formula, space group, system, method, remark, result
polar orthorhombic hafnium(IV) oxide, No. 29, "hafnium–oxygen divacancy, charge -1, spin 1/2, on the O site with 3 Hf at a mean 2.10 Å, about C1 symmetry, nucleus: O with 3 Hf at 2.08 to 2.71 Å and 1 O at 2.22 Å, with the most spin", HSE06, this charge is never the stable one; the electron may be partly the host's own, isotropic hyperfine interaction with the oxygen-17 nucleus -43.9 MHz; ¹⁷O anisotropic hfi parameter (A∥ − a)/2 -109 MHz; ¹⁷O CQ -11.3 MHz; asymmetry parameter of the electric-field-gradient (EFG) tensor 0.23; integrated spin magnetization in the atom's Voronoi volume 0.698 electrons; atomic s spin population ρs (PAW sphere) 0.010 electrons
alpha-quartz silicon(IV) oxide, -, "Cu-for-Si substitution, charge -2, spin 1/2, about C2 symmetry, nucleus: O with 1 Si at 1.55 Å and 1 Cu at 1.87 Å, 1.87 Å from the atom with the most spin, mean of 2 alike", PBEsol on HSE06 geometries, -, isotropic hyperfine interaction with the oxygen-17 nucleus -19.0 MHz; ¹⁷O anisotropic hfi parameter (A∥ − a)/2 -12.8 MHz; ¹⁷O CQ -3.02 MHz; integrated spin magnetization in the atom's Voronoi volume 0.078 electrons